Formula & Symmetry & System & Functional & Remark & Result \\
\hline
ordered Ga$_{0.5}$Al$_{0.5}$P$_{0.5}$As$_{0.5}$ & No. 156 & ε$_{biax}$ = +3% in the (0001) plane & LDA (VWN) & - & mean electron effective mass 0.07 electron masses \\
ordered Cd$_{0.4}$Hg$_{0.6}$S$_{0.4}$Te$_{0.6}$ & No. 8 & - & PBEsol & - & formation energy -0.27 eV per atom \\
Hf5S6Te4 & P3m1 & +1.5% biaxial strain in the (0001) plane & HSE06+D3(BJ) & - & computed band gap 0.37 eV \\
Pd$_{5}$Mn$_{2}$Sb & No. 139 & - & PBEsol & not the ground state & density 10.52 g/cm³; mean distance to the nearest neighbour 2.695 Å; lattice constant a 4.018 Å; lattice constant c 14.93 Å; mean distance from the Mn site to its 12 nearest neighbours 2.715 Å \\